{"formula": "NiSn2", "sg": "Fm-3m, #225", "case": "Ni_i^0 center, cell size N_atoms = 24", "xc": "r2SCAN", "largest displacement of a host atom [Å]": 0.040}
{"formula": "cubic BAs(110) surface", "sg": "F-43m, #216", "case": "11.8 Å slab", "xc": "LAK", "remark": "doubtful: it includes the strain energy of another functional's geometry", "γ_surf [J m⁻²]": 1.61}
{"formula": "Ga5N2PAs2", "sg": "Cm, #8", "case": "V_N^0 center (site 1 of 2), 30-atom simulation cell, with respect to the elemental phases", "xc": "r²SCAN+D3(BJ)", "energy of formation [eV]": 1.32}
{"formula": "KBa2BiO5(100) surface", "sg": "Immm, #71", "case": "8.6 Å slab", "xc": "r²SCAN+rVV10", "γ_surf [J m⁻²]": 0.68}
{"formula": "Ba2SeH2", "sg": "P-3m1, #164", "xc": "GLLB-SC", "effective mass of electrons [m_0]": 0.68}
{"formula": "Ga2TeSe", "sg": "P63mc, #186", "case": "ultrathin sheet, 1L nanosheet", "xc": "rev-vdW-DF2", "effective mass of electrons [m_0]": 0.15}
{"formula": "PbPdF4", "sg": "I4/mcm, #140", "case": "Fe_Pd center, sublattice concentration 1/4", "xc": "r2SCAN", "unit cell dimension a [Å]": 5.872, "lattice parameter c [Å]": 10.83, "mean distance between the dopant and its 4 nearest neighbours [Å]": 1.955, "ΔV_atom/V_atom [%]": -0.404}
{"formula": "L12 VCo3(111) surface", "case": "10.0 Å slab", "xc": "vdW-DF2", "remark": "doubtful: it includes the strain energy of another functional's geometry", "γ_surf [J m⁻²]": 2.11}
{"formula": "LaGaSe2", "sg": "Pmn21, #31", "case": "H_i^0 center, cell size N_atoms = 32", "xc": "HSE06", "theoretical widest band gap in the vicinity of the Fermi level [eV]": 1.403, "theoretical highest occupied to lowest unoccupied eigenvalue gap [eV]": 0.000}
{"formula": "In2AlPSb2", "sg": "Cm, #8", "case": "Ga_Al center (next to 2 P and 2 Sb), sublattice concentration 1/6", "xc": "r2SCAN", "unit cell dimension a [Å]": 14.46, "b-axis length [Å]": 4.362, "lattice parameter c [Å]": 12.38, "mean distance between the dopant and its 4 nearest neighbours [Å]": 2.587, "ΔV_atom/V_atom [%]": 0.021}
{"formula": "NiCo3Al2", "sg": "P4/mmm, #123", "xc": "r2SCAN", "remark": "doubtful", "magnetic moment [μB/atom]": 0.47}
{"formula": "S4O15I2", "sg": "P1, #1", "case": "Se_I center (site 1 of 2), x_Se = 25%", "xc": "LDA", "net spin magnetic moment per cell [μB]": 1}
{"formula": "Zn5STe4(100) surface", "sg": "Imm2, #44", "case": "4.2 Å slab", "xc": "MACE-MPA-0 (machine-learned potential)", "γ_surf [J m⁻²]": 0.17}
{"formula": "Pd4Au(001) surface", "sg": "Immm, #71", "case": "13.9 Å slab", "xc": "PBEsol", "vacuum work function [eV]": 5.02}
{"formula": "Ru5Ni2Al7", "sg": "P4/mmm", "xc": "PBEsol", "C33 [GPa]": 337.8, "C44 [GPa]": 120.9, "Poisson's ratio from the Hill-averaged bulk and shear moduli": 0.271}
{"formula": "LaYAu4", "case": "(101)-oriented slab, thickness ≈ 10 Å, Cu substituted for the outermost Au", "xc": "PBEsol", "vacuum work function [eV]": 3.69}
{"formula": "Fe4Pt", "sg": "I4/m", "case": "(110) surface, 9.2 Å film", "xc": "PBEsol", "vacuum work function [eV]": 4.05}
{"formula": "RuCo2Ni2", "sg": "C2/m", "case": "(100) surface, 10.8 Å film", "xc": "optPBE-vdW", "magnetic moment [μB/atom]": 0.84}
{"formula": "Si4C3Ge", "sg": "Pmm2, #25", "case": "N_C center (site 2 of 2), x_N = 8.33%", "xc": "r2SCAN", "remark": "doubtful: the cells may differ in a second way, such as a distortion that only some of them made, so their differences needn't come from the stated change", "unit cell dimension a [Å]": 3.086, "b-axis length [Å]": 6.933, "lattice parameter c [Å]": 4.609, "mean distance between the dopant and its 4 nearest neighbours [Å]": 2.025, "ΔV_atom/V_atom [%]": 0.181}
{"formula": "Ta3Nb4Mn(110) surface", "sg": "P4/mmm, #123", "case": "6.8 Å slab", "xc": "HISS", "electron spin polarization in an energy window around EF [%]": -5.06, "largest atomic spin magnetic moment [μB]": 4.164}
{"formula": "LaAuGe", "case": "(11-20)-oriented slab, thickness: approx. 9 Å, indexing: ordered cell, substitution: Ag for outermost Au", "xc": "HSE06", "D(E) averaged from about 0.2 eV below to about 0.2 eV above EF [states/eV per atom]": 0.465}
{"formula": "Ca4Co4BC3", "sg": "I4mm", "xc": "PBEsol", "formation energy [eV per atom]": -0.22}
{"formula": "Ca3MnN3", "sg": "Cmcm", "xc": "LDA", "largest atomic spin magnetic moment [μB]": 1.735}
{"formula": "KTlSe2", "sg": "I4/mcm, #140", "xc": "HSE06", "formation energy [eV per atom]": -0.74}